Formula  Case  Functional  Remark  Initial-state O 1s binding-energy shift (relative to its element's mean in the defect-free film) [eV]  Initial-state O 1s binding-energy shift (relative to the same atom without the defect) [eV]
amorphous Ga-Zn-O with Ga:Zn = 1:5  O atom (bonded to 4 Zn; 3.79 Å from the defect) at an O vacancy (charge +2; the missing O was bonded to 1 Ga and 3 Zn; nearest metals Zn at 2.0 Å, Zn at 2.4 Å, Zn at 2.6 Å, Ga at 2.6 Å and Zn at 3.0 Å)  r2SCAN  not checked against measurements; a learned potential made the glass; without the cell's charged background, about 0.2 eV higher per unit of positive charge; with the core hole its sign may differ  0.44  0.47
amorphous Ga-Zn oxide (Ga:Zn = 2:1)  O atom (bonded to 2 Ga and 1 Zn; 2.71 Å from the defect) at interstitial H (charge -1; as a hydroxyl; nearest metals Ga at 2.4 Å, Ga at 2.6 Å, Ga at 2.8 Å, Ga at 2.9 Å and Ga at 3.1 Å)  r2SCAN  not checked against measurements; a learned potential made the glass; metals trap two of the electrons; without the cell's charged background, about 0.2 eV higher per unit of positive charge; with the core hole its sign may differ  -0.54  -0.48
amorphous In-Ga-O with In:Ga = 2:1  O atom (bonded to 1 In and 2 Ga; 3.00 Å from the defect) at interstitial H (charge +1; as a hydroxyl; nearest metals In at 2.6 Å, In at 2.8 Å, In at 2.8 Å, Ga at 3.3 Å and In at 3.6 Å)  r2SCAN  not checked against measurements; a learned potential made the glass; without the cell's charged background, about 0.2 eV higher per unit of positive charge; with the core hole its sign may differ  0.22  -0.43
amorphous In-Ga oxide (In:Ga = 1:1)  O atom (bonded to 1 In and 2 Ga; 3.43 Å from the defect) at an O vacancy (charge +2; the missing O was bonded to 1 In and 2 Ga; nearest metals Ga at 1.7 Å, Ga at 1.8 Å, In at 2.1 Å, Ga at 2.9 Å and Ga at 3.2 Å)  r2SCAN  not checked against measurements; a learned potential made the glass; includes a lasting rearrangement of the glass; without the cell's charged background, about 0.2 eV higher per unit of positive charge; with the core hole its sign may differ  0.02  -0.39
amorphous Ga-Zn oxide (Ga:Zn = 1:2)  O atom (bonded to 1 Ga and 2 Zn; to 1 Ga and 3 Zn without the defect; 3.29 Å from the defect) at an O vacancy holding one H (charge +1; as H on metal; the missing O was bonded to 3 Ga; nearest metals Ga at 1.8 Å, Ga at 1.9 Å, Ga at 2.5 Å, Zn at 3.4 Å and Zn at 3.6 Å)  r2SCAN  not checked against measurements; a learned potential made the glass; includes a lasting rearrangement of the glass; without the cell's charged background, about 0.2 eV higher per unit of positive charge; with the core hole its sign may differ  -0.06  -0.25
amorphous In-Zn-O with In:Zn = 1:5  O atom (bonded to 1 In and 3 Zn; 2.57 Å from the defect) at an O vacancy (charge +2; the missing O was bonded to 4 Zn; nearest metals Zn at 1.7 Å, Zn at 2.4 Å, Zn at 2.7 Å, Zn at 2.9 Å and In at 3.1 Å)  r2SCAN  not checked against measurements; a learned potential made the glass; includes a lasting rearrangement of the glass; without the cell's charged background, about 0.2 eV higher per unit of positive charge; with the core hole its sign may differ  0.20  0.28
amorphous In-Ga-Zn oxide (In:Ga:Zn = 2:1:1)  O atom (bonded to 1 In and 2 Ga; 3.00 Å from the defect) at an O vacancy (charge +2; the missing O was bonded to 1 In, 2 Ga and 1 Zn; nearest metals In at 1.9 Å, Ga at 2.2 Å, Zn at 2.2 Å, Ga at 2.3 Å and Zn at 2.9 Å)  r2SCAN  not checked against measurements; a learned potential made the glass; without the cell's charged background, about 0.2 eV higher per unit of positive charge; with the core hole its sign may differ  0.35  0.11
amorphous form of Ga2O3  O atom (bonded to 3 Ga; 3.43 Å from the defect) at an O vacancy holding one H (charge -1; as H on metal; the missing O was bonded to 3 Ga; nearest metals Ga at 1.5 Å, Ga at 1.8 Å, Ga at 2.2 Å, Ga at 3.3 Å and Ga at 3.4 Å)  r2SCAN  not checked against measurements; a learned potential made the glass; metals trap two of the electrons; without the cell's charged background, about 0.2 eV higher per unit of positive charge; with the core hole its sign may differ  0.09  -0.30
amorphous indium gallium zinc oxide with an atomic ratio of In:Ga:Zn = 2:3:1  O atom (bonded to 1 In and 2 Ga; to 2 In and 2 Ga without the defect; 3.01 Å from the defect) at an O vacancy holding one H (charge -1; as H on metal; the missing O was bonded to 3 In; nearest metals In at 1.8 Å, In at 2.3 Å, In at 2.5 Å, Zn at 2.9 Å and Ga at 3.0 Å)  r2SCAN  not checked against measurements; a learned potential made the glass; metals trap two of the electrons, and in HSE06 such forms are almost never as stable as charge +1; without the cell's charged background, about 0.2 eV higher per unit of positive charge; with the core hole its sign may differ  0.41  -0.18
amorphous indium gallium zinc oxide with an atomic ratio of In:Ga:Zn = 3:1:2  O atom (bonded to 1 In, 1 Ga and 1 Zn; to 3 In and 1 Zn without the defect; 3.02 Å from the defect) at an O vacancy holding one H (charge -1; as H on metal; the missing O was bonded to 1 In and 3 Zn; nearest metals Zn at 1.7 Å, Zn at 1.9 Å, In at 2.0 Å, Zn at 2.1 Å and Zn at 3.3 Å)  r2SCAN  not checked against measurements; a learned potential made the glass; it may ionize in a larger cell; metals trap two of the electrons, and in HSE06 such forms are almost never as stable as charge +1; without the cell's charged background, about 0.2 eV higher per unit of positive charge; with the core hole its sign may differ  -0.50  -0.20
amorphous In-Zn-O with In:Zn = 1:1  O atom (bonded to 1 In and 3 Zn; 2.77 Å from the defect) at an O vacancy (charge +2; the missing O was bonded to 1 In and 2 Zn; nearest metals Zn at 2.1 Å, Zn at 2.1 Å, In at 2.5 Å, In at 3.4 Å and Zn at 3.5 Å)  r2SCAN  not checked against measurements; a learned potential made the glass; without the cell's charged background, about 0.2 eV higher per unit of positive charge; with the core hole its sign may differ  0.13  0.15
amorphous In-Zn-O with In:Zn = 2:1  O atom (bonded to 4 In; 3.82 Å from the defect) at interstitial H (charge +1; as a hydroxyl; nearest metals In at 2.6 Å, In at 2.6 Å, In at 2.9 Å, In at 3.4 Å and In at 3.5 Å)  r2SCAN  not checked against measurements; a learned potential made the glass; without the cell's charged background, about 0.2 eV higher per unit of positive charge; with the core hole its sign may differ  -0.24  -0.03
amorphous indium gallium zinc oxide with an atomic ratio of In:Ga:Zn = 2:1:2  O atom (bonded to 2 In, 1 Ga and 1 Zn; 3.81 Å from the defect) at interstitial H (charge +1; as a hydroxyl; nearest metals Ga at 2.4 Å, Zn at 2.4 Å, Ga at 2.9 Å, Zn at 3.0 Å and In at 3.3 Å)  r2SCAN  not checked against measurements; a learned potential made the glass; without the cell's charged background, about 0.2 eV higher per unit of positive charge; with the core hole its sign may differ  0.04  0.09
amorphous indium gallium zinc oxide with an atomic ratio of In:Ga:Zn = 2:1:3  O atom (bonded to 4 Zn; 3.54 Å from the defect) at an O vacancy holding two H (charge +2; as one H on metal and a hydroxyl; the missing O was bonded to 3 In and 1 Zn; nearest metals In at 2.1 Å, In at 2.1 Å, Zn at 2.5 Å, In at 2.6 Å and Zn at 3.2 Å)  r2SCAN  not checked against measurements; a learned potential made the glass; without the cell's charged background, about 0.2 eV higher per unit of positive charge; with the core hole its sign may differ  -0.03  0.03
amorphous In-Ga-Zn oxide (In:Ga:Zn = 1:3:6)  O atom (bonded to 1 In, 1 Ga and 1 Zn; 2.86 Å from the defect) at an O vacancy holding one H (charge -1; as H on metal; the missing O was bonded to 4 Zn; nearest metals Zn at 1.6 Å, Zn at 1.8 Å, Zn at 1.8 Å, Zn at 2.3 Å and Zn at 3.1 Å)  r2SCAN  not checked against measurements; a learned potential made the glass; metals trap two of the electrons, and in HSE06 such forms are almost never as stable as charge +1; without the cell's charged background, about 0.2 eV higher per unit of positive charge; with the core hole its sign may differ  0.02  -0.13
amorphous indium gallium zinc oxide with an atomic ratio of In:Ga:Zn = 5:1:6  O atom (neighbours Ga at 1.86 Å (which has 4 O), Zn at 2.03 Å (3 O), In at 2.15 Å (6 O), Zn at 2.45 Å (5 O); 3.5 Å from the defect) at an O vacancy with one H 3.7 Å away (charge -1; as H on metal; the missing O was bonded to 2 In and 2 Zn; the metals nearest to the vacant site are Zn at 1.8 Å, In at 2.0 Å, Zn at 2.3 Å, In at 2.7 Å and In at 3.4 Å)  r2SCAN  not checked against measurements; a learned potential made the glass; it may ionize in a larger cell; metals trap two of the electrons, and in HSE06 such forms are almost never as stable as charge +1; without the cell's charged background, about 0.2 eV higher per unit of positive charge; with the core hole its sign may differ  -0.41  -0.70
amorphous In-Zn-O with In:Zn = 5:1  O atom (bonded to 3 In and 1 Zn; 3.31 Å from the defect) at an O vacancy (charge +2; the missing O was bonded to 4 In; nearest metals In at 2.3 Å, In at 2.7 Å, In at 2.7 Å, In at 2.9 Å and In at 3.5 Å)  r2SCAN  not checked against measurements; a learned potential made the glass; includes a lasting rearrangement of the glass; without the cell's charged background, about 0.2 eV higher per unit of positive charge; with the core hole its sign may differ  0.20  0.05
amorphous In-Ga oxide (In:Ga = 1:2)  O atom (bonded to 2 In and 2 Ga; to 1 In and 2 Ga without the defect; 3.93 Å from the defect) at an O vacancy (charge +2; the missing O was bonded to 3 In and 1 Ga; nearest metals In at 2.3 Å, In at 2.3 Å, Ga at 2.5 Å, In at 2.9 Å and Ga at 3.6 Å)  r2SCAN  not checked against measurements; a learned potential made the glass; includes a lasting rearrangement of the glass; without the cell's charged background, about 0.2 eV higher per unit of positive charge; with the core hole its sign may differ  0.39  0.30
a-InGaZnO4 (low density, 4.75 g/cc)  O atom (bonded to 2 In, 1 Ga and 1 Zn; 3.27 Å from the defect) at an O vacancy (charge 0; the missing O was bonded to 2 In and 1 Ga; nearest metals In at 1.5 Å, Ga at 1.7 Å, Zn at 2.5 Å, In at 2.7 Å and Ga at 3.0 Å)  r2SCAN  not checked against measurements; a learned potential made the glass; includes a lasting rearrangement of the glass; with the core hole its sign may differ  0.17  -0.12
amorphous indium gallium zinc oxide with an atomic ratio of In:Ga:Zn = 3:2:1  O atom (bonded to 1 In, 1 Ga and 1 Zn; 3.21 Å from the defect) at an O vacancy holding two H (charge +2; as one H on metal and a hydroxyl; the missing O was bonded to 2 In and 2 Ga; nearest metals Ga at 1.7 Å, In at 2.3 Å, In at 2.4 Å, Ga at 2.6 Å and In at 3.5 Å)  r2SCAN  not checked against measurements; a learned potential made the glass; without the cell's charged background, about 0.2 eV higher per unit of positive charge; with the core hole its sign may differ  0.01  0.21
amorphous In-Ga-O with In:Ga = 3:1  O atom (bonded to 2 In and 1 Ga; 3.50 Å from the defect) at an O vacancy with one H 3.6 Å away (charge -1; as H on metal; the missing O was bonded to 3 In and 1 Ga; the metals nearest to the vacant site are Ga at 1.3 Å, In at 1.7 Å, In at 2.6 Å, In at 2.6 Å and In at 3.7 Å)  r2SCAN  not checked against measurements; a learned potential made the glass; metals trap two of the electrons, and in HSE06 such forms are almost never as stable as charge +1; without the cell's charged background, about 0.2 eV higher per unit of positive charge; with the core hole its sign may differ  -0.94  -0.26
amorphous indium gallium zinc oxide with an atomic ratio of In:Ga:Zn = 4:1:1  O atom (bonded to 3 In and 1 Zn; 3.87 Å from the defect) at interstitial H (charge -1; as H on metal; nearest metals In at 1.8 Å, In at 2.1 Å, Zn at 3.0 Å, In at 3.1 Å and In at 3.4 Å)  r2SCAN  not checked against measurements; a learned potential made the glass; usually not the lowest form at this charge; without the cell's charged background, about 0.2 eV higher per unit of positive charge; with the core hole its sign may differ  -0.20  0.02
amorphous In-Ga oxide (In:Ga = 1:5)  O atom (bonded to 3 Ga; 3.08 Å from the defect) at interstitial H (charge -1; as a hydroxyl; nearest metals Ga at 2.2 Å, Ga at 2.3 Å, Ga at 2.3 Å, Ga at 2.6 Å and Ga at 2.7 Å)  r2SCAN  not checked against measurements; a learned potential made the glass; metals trap two of the electrons, and in HSE06 such forms are almost never as stable as charge +1; includes a lasting rearrangement of the glass; without the cell's charged background, about 0.2 eV higher per unit of positive charge; with the core hole its sign may differ  -0.19  -0.07
amorphous indium gallium zinc oxide with an atomic ratio of In:Ga:Zn = 1:1:4  O atom (bonded to 4 Zn; 3.97 Å from the defect) at an O vacancy with one H 3.6 Å away (charge -1; as H on metal; the missing O was bonded to 2 In and 2 Zn; the metals nearest to the vacant site are In at 1.8 Å, In at 2.1 Å, Zn at 2.3 Å, Zn at 2.4 Å and In at 3.5 Å)  r2SCAN  not checked against measurements; a learned potential made the glass; it may ionize in a larger cell; metals trap two of the electrons, and in HSE06 such forms are almost never as stable as charge +1; without the cell's charged background, about 0.2 eV higher per unit of positive charge; with the core hole its sign may differ  0.05  -0.01